Crystal & Case & Theory & Remark & Ground-state partial charge on Ga from Bader analysis [e] & Final-state Bader charge of Ga, including the core-hole charge [e] \\
\hline
clean GaN(10-10) surface & surface Ga atom (bonded to 3 N, and to In of the adsorbate; 0.1 Å above the adsorbate-free surface's top heavy atom) beside reacted InMe3 (split into CH3In (on Ga and N), CH3 (on N) and CH3 (on Ga)), coverage 1.01 per nm² & r2SCAN on r2SCAN+rVV10 geometries & other products may be lower & 1.22 & 1.34 \\